Crystal & Symmetry & System & experimental value & Functional & Remark & Result \\
\hline
PdPtBi$_2$O$_8$ & P2/m & - & - & PET-OMat-S (machine-learned potential) & - & frequency of the lowest Γ-point optical mode (negative values denote imaginary frequencies) 31.63 cm⁻¹ \\
In$_2$Sn$_5$ & R-3m & - & - & r²SCAN & doubtful & density of states N(E) averaged over approximately E$_F$ ± 0.2 eV 0.423 states/eV per atom \\
InBPSb & P-4m2 & - & - & mBEEF & - & formation enthalpy 0.20 eV/atom \\
Hf6CoTe2 & P-62m & - & - & PET-OMat-S (machine-learned potential) & - & shear modulus (VRH average) 41.27 GPa; Young's modulus E in the Hill approximation 110.5 GPa; elastic stiffness constant C$_{11}$ 165.4 GPa; elastic stiffness constant C$_{12}$ 80.16 GPa; elastic stiffness constant C$_{13}$ 102.9 GPa; elastic stiffness constant C$_{33}$ 126.6 GPa \\
TiCoCu & I4mm & (001) in-plane biaxial strain of +2.4% & - & EAM (force field) & doubtful: it relaxed to a cell whose proportions differ from the given one's by over 8% & volume per atom 13.6 Å3/atom \\
Mn$_6$RuPd & Pm-3 & - & - & MACE-MPA-0 (machine-learned potential) & not the ground state & incompressibility 98 GPa \\
Y$_3$SiN & Pm-3m & - & - & SevenNet-l3i5 (machine-learned potential) & - & shear modulus (VRH average) 40.80 GPa; Young's modulus E in the Hill approximation 103.0 GPa; elastic stiffness constant C$_{11}$ 139.6 GPa; elastic stiffness constant C$_{12}$ 38.16 GPa; elastic stiffness constant C$_{44}$ 35.26 GPa; Poisson's ratio (Hill) 0.262 \\
tetragonal ZrO$_2$ & - & - & band gap = 5.8 eV (tetragonal) & TASK & - & calculated electronic band gap 5.22 eV \\
RaAs2O6 & P-31m & +2.4% uniaxial strain along [1-100] & - & HSE06 & - & calculated E$_g$ (direct) 5.296 eV; E$_{strain}$ 4.824 meV per atom; uniaxial tensile stress (negative in compression) 4.741 GPa \\
rhombohedral Al$_4$C$_3$ & R-3m & +2.25% shear deformation between [0001] and [11-20] & - & GGA-PBEsol & doubtful & electron band mass 0.35 m0 \\
Ag$_2$Sn & Cmcm & - & - & LDA (VWN) & - & density of states N(E) averaged over approximately E$_F$ ± 0.2 eV 0.280 states/eV per atom \\
HgMoO$_4$ & C2/c & fixed MnMoO$_4$ cell & - & rVV10 & - & shear modulus (VRH average) 27.22 GPa; Young's modulus E in the Hill approximation 76.57 GPa; Poisson's ratio (Hill) 0.406 \\
Cu$_2$VCl$_6$ & R3 & - & - & vdW-DF2 & - & highest spin moment of any atom 1.466 μ_B \\
Zn4SbP3Cl4 & Cm & - & - & rev-vdW-DF2 & - & volume per atom 23.5 Å3/atom \\
Ag$_8$Ni & I4/mmm & - & - & HSE06 & - & volume per atom 16.9 Å3/atom \\
Pb$_5$Hg$_2$Se$_2$Te$_5$ & R3m & - & - & BEEF-vdW & doubtful: it includes the strain energy of another functional's geometry & formation enthalpy -0.28 eV/atom \\